{"formula": "TiN(100) (clean surface)", "case": "reaction Mo(NtBu)2(NMe2)2 → Mo(NtBu)2(NMe2)* + NMe2* (Mo(NtBu)2(NMe2)2 = bis(tert-butylimido)bis(dimethylamido)molybdenum) at a full inhibitor layer of bis(dimethylamino)dimethylsilane (bound by SiMe2(NMe2)2 → SiC4H12N* + C2H6N*; 1.1 per nm²), cell footprint 1.78 nm², gas pressure set to 10 Pa", "xc": "transition-state theory on r2SCAN+rVV10", "remark": "not checked against measurements; a product has no bond to the surface, and might desorb; the product can fall back, so it assumes a further step that takes 1 s; with estimated vibrations", "log10 of the net rate per site in s⁻¹, ignoring competing reactions (150 °C)": -16.5, "log10 of the net rate per site in s⁻¹, ignoring competing reactions (250 °C)": -17.0, "log10 of the net rate per site in s⁻¹, ignoring competing reactions (350 °C)": -17.3}
{"formula": "clean tungsten (110) surface", "case": "reaction Ru(EtCp)2 → Ru(EtCp)* + EtCp* (Ru(EtCp)2 = bis(ethylcyclopentadienyl)ruthenium) at a full inhibitor layer of trimethoxy(propyl)silane (bound by Si(nPr)(OMe)3 → SiC5H13O2* + CH2O* + ½ H2; 2.0 per nm²), cell footprint 1.48 nm², gas pressure set to 10 Pa", "xc": "transition-state theory on rev-vdW-DF2//r2SCAN+rVV10", "remark": "not checked against measurements; a structure isn't fully relaxed; from a constrained structure, not a true saddle; includes a rearrangement of the surface; the final products' energy is unknown; the inhibitors move aside, over an unknown barrier; with estimated vibrations", "log10 of the net rate per site in s⁻¹, ignoring competing reactions (150 °C)": -40.6, "log10 of the net rate per site in s⁻¹, ignoring competing reactions (250 °C)": -33.2, "log10 of the net rate per site in s⁻¹, ignoring competing reactions (350 °C)": -28.1}
{"formula": "amorphous Si2N2O surface terminated with 1.7 NH2, 3.4 OH and 3.4 NH groups per nm²", "case": "reaction O-H* + MoOCl4 → O-MoOCl3* + HCl, cell footprint 1.18 nm², gas pressure set to 10 Pa", "xc": "transition-state theory on optB88-vdW//r2SCAN+rVV10", "remark": "r2SCAN+rVV10 missed its lab check on sticking probabilities; its edge-sharing tetrahedra may be unusually reactive; one patch of a glass that a learned potential made; the adsorbed by-product has given its proton to another atom; the slab has a lower form", "log10 of the net rate per site in s⁻¹, ignoring competing reactions (150 °C)": 4.2, "log10 of the net rate per site in s⁻¹, ignoring competing reactions (250 °C)": 4.2, "log10 of the net rate per site in s⁻¹, ignoring competing reactions (350 °C)": 4.0, "log10 of the net rate per site in s⁻¹, ignoring competing reactions (450 °C)": 3.7}
{"formula": "amorphous HfO2 surface bearing 6.7 OH groups per nm²", "case": "reaction Hf(NEtMe)4 → HfC12H32N4(H)* (in which the surface's O-H bond parts, with what it took from the surface in brackets; Hf(NEtMe)4 = tetrakis(ethylmethylamido)hafnium) at a full inhibitor layer of acetylacetone (enol) (bound by Hacac + OH* → C5H7O2* + H2O; 3.3 per nm²), less one molecule per cell,, cell footprint 1.19 nm², gas pressure set to 10 Pa", "xc": "transition-state theory on rev-vdW-DF2//r2SCAN+rVV10", "remark": "not checked against measurements; a product has no bond to the surface, and might desorb; crowded by its periodic images; one patch of a glass that a learned potential made; the product can fall back, so it assumes a further step that takes 1 s; with estimated vibrations", "log10 of the net rate per site in s⁻¹, ignoring competing reactions (150 °C)": -24.0, "log10 of the net rate per site in s⁻¹, ignoring competing reactions (250 °C)": -23.3, "log10 of the net rate per site in s⁻¹, ignoring competing reactions (350 °C)": -22.8}
{"formula": "native copper oxide modeled as Cu2O(100) with 5.6 bridging OH nm⁻²", "case": "reaction C4H9S* + H2O → BuSH + OH* at a full inhibitor layer of butanethiol (bound by BuSH + OH* → C4H9S* + H2O; 5.6 per nm²), cell footprint 1.43 nm², gas pressure set to 10 Pa", "xc": "transition-state theory on r2SCAN+rVV10", "remark": "this method missed its lab check on layers' densities and losses", "log10 of the net rate per site in s⁻¹, ignoring competing reactions (150 °C)": -19.0, "log10 of the net rate per site in s⁻¹, ignoring competing reactions (250 °C)": -15.2, "log10 of the net rate per site in s⁻¹, ignoring competing reactions (350 °C)": -12.5, "log10 of the net rate per site in s⁻¹, ignoring competing reactions (450 °C)": -10.6}
{"formula": "amorphous MoO3 with 4.1 OH per nm² (a model of molybdenum's native oxide)", "case": "reaction C2H5O* → C2H4 + OH* at a full inhibitor layer of ethanol (bound by EtOH + OH* → C2H5O* + H2O; 3.4 per nm²), 1.46 nm² cell", "xc": "transition-state theory on r2SCAN+rVV10", "remark": "this method missed its lab check on layers' densities and losses; from a constrained structure, not a true saddle; one patch of a glass that a learned potential made; the loss may only thin the layer; with estimated vibrations", "log10 of the net rate per site in s⁻¹, ignoring competing reactions (150 °C)": -4.0, "log10 of the net rate per site in s⁻¹, ignoring competing reactions (250 °C)": -0.7, "log10 of the net rate per site in s⁻¹, ignoring competing reactions (350 °C)": 1.6, "log10 of the net rate per site in s⁻¹, ignoring competing reactions (450 °C)": 3.2}
{"formula": "clean molybdenum (110) surface", "case": "reaction [C5H13O2Si]* + Mo(CO)6 → [C5H13O2Si]Mo(CO)5* + CO at a full inhibitor layer of trimethoxy(propyl)silane (bound by Si(nPr)(OMe)3 → SiC5H13O2* + CH2O* + ½ H2; 2.0 per nm²), cell footprint 1.54 nm², gas pressure set to 10 Pa", "xc": "transition-state theory on optB88-vdW//r2SCAN+rVV10", "remark": "not checked against measurements; from a constrained structure, not a true saddle; the top may be a constrained point on the way into the layer; with estimated vibrations", "log10 of the net rate per site in s⁻¹, ignoring competing reactions (150 °C)": -5.4, "log10 of the net rate per site in s⁻¹, ignoring competing reactions (250 °C)": -5.3, "log10 of the net rate per site in s⁻¹, ignoring competing reactions (350 °C)": -4.7}
{"formula": "amorphous InGaZnO4 surface bearing 6.9 OH groups per nm²", "case": "reaction C6H6N* + H* → aniline at a full inhibitor layer of aniline (bound by aniline + OH* → C6H6N* + H2O; 4.3 per nm²), 1.16 nm² periodic slab model", "xc": "transition-state theory on rev-vdW-DF2//r2SCAN+rVV10", "remark": "r2SCAN+rVV10 missed its lab check on layers' densities and losses; one patch of a glass that a learned potential made; the loss may only thin the layer; the slab has a lower form", "log10 of the net rate per site in s⁻¹, ignoring competing reactions (150 °C)": -2.7, "log10 of the net rate per site in s⁻¹, ignoring competing reactions (250 °C)": 0.4, "log10 of the net rate per site in s⁻¹, ignoring competing reactions (350 °C)": 2.5, "log10 of the net rate per site in s⁻¹, ignoring competing reactions (450 °C)": 4.0}